Simulation summary

Cu (111), bare, reaction C4H10N* + H2 → BuNH2 + H* at a full inhibitor layer of butylamine (bound by BuNH2 → C4H10N* + ½ H2; 6.1 per nm²), A = 1.48 nm² per cell
functional: r2SCAN+rVV10
remark: an unconfirmed saddle; the saddle may be that of another motion
partial charge of the reacting N atom at the transition state from Bader analysis: -1.13 e

first intermediate in the cleavage of the Sc–O bond of the Sc2O3 cluster model Sc(OH)2(H2O)-OSc(OH)2(H2O) by HF in aqueous solution, 3 further explicit waters, etchant at 1 mol/L, a path on which the metal first binds the new group; at this point: with the bond whole and a new group other than water on the metal
functional: ωB97M-V/SMD//B3LYP-D4
Wiberg bond index (WBI) for the Sc-O bond to the departing group: 0.49
charge of the central Sc in Knizia's intrinsic atomic orbital scheme: 1.40 e
IAO charge on the leaving O: -0.84 e
Wiberg bond order of the new Sc–F bond: 0.64